TiW2C2 [Immm]
functional: HSE06
average DOS within approximately ±0.2 eV of the Fermi level: 0.326 states/eV per atom

CaLi2InS4 [I-42m], keeping the CaAg2InS4 lattice
functional: BEEF-vdW
computed E_gap: 0.0 eV

FeC2N2S2 [C2/m], +1.5% uniaxial strain along [100], other dimensions held
functional: BEEF-vdW
remark: not the ground state
magnetization M: 0.6 μB per atom

Zn5S3SeTe [Imm2]
functional: PET-MAD-S 1.6 (machine-learned potential)
arithmetic mean of the Voigt and Reuss shear moduli: 31.46 GPa
Young's modulus (Voigt–Reuss–Hill average): 81.36 GPa
Voigt-Reuss-Hill Poisson ratio ν_VRH: 0.293
speed of sound (longitudinal, polycrystalline): 4.741 km s⁻¹
speed of sound (shear waves, polycrystal): 2.565 km s⁻¹
θD^el: 304.8 K

CaMg2CdO4 [Cmmm]
functional: r2SCAN
hole effective mass (harmonic mean over directions): 0.939 m₀
largest normal-mode wavenumber at the simulation cell's Brillouin-zone center: 585.3 cm^-1
energy relative to the composition-weighted average of Mg3CdO4 and Ca3CdO4 in their Cmmm forms: 108.9 meV atom⁻¹

Hf2S3Se [P-3m1]
functional: r2SCAN+D3(BJ)
frequency of the lowest Γ-point optical mode (negative values denote imaginary frequencies): 58.74 cm^-1

Ba2ScAsS5O [I4mm]
functional: r2SCAN
remark: doubtful: the cell and its end members may not have kept one structure
energy relative to the composition-weighted average of Ba2ScAsO6 and Ba2ScAsS6 in their Fm-3m forms: 41.94 meV atom⁻¹

GaAlAsBi [Pmc21]
functional: TASK
remark: doubtful: the gap is so narrow that the bands may be inverted
hole effective mass (harmonic mean over directions): 0.076 m₀